{"formula": "delta-AuSn", "xc": "r2SCAN", "Debye temperature from elastic constants [K]": 167.2}
{"formula": "orthorhombic Pt-Co-Ni-Al compound PtCoNi₂Al₄", "sg": "No. 38", "xc": "PBEsol", "DOS near EF (about ±0.2 eV) [states/eV per atom]": 0.466, "spin polarization P close to the Fermi level [%]": -4.46, "largest local magnetic moment (spin contribution) [μ_B]": 0.387}